Calculated properties

DFT (LDA) predicts that WSiC2 (R3m) (remark: doubtful: it includes the strain energy of another functional's geometry) has an energy of formation of 0.31 eV/atom.
DFT-HSE06 gives Ag₃TeSe₄ (Pmn2₁, orthorhombic) (remark: doubtful: it includes the strain energy of another functional's geometry) an energy of formation of 0.00 eV/atom.
PET-OMAD-S (machine-learned potential) gives ZrRhCuIn (F-43m) an energy of formation of -0.48 eV/atom.
SevenNet-l3i5 (machine-learned potential) predicts that beta-strontium orthosilicate (P2₁/c, monoclinic) has an energy of formation of -3.03 eV/atom. Experimentally, it has a formation enthalpy of -2329 kJ/mol (monoclinic).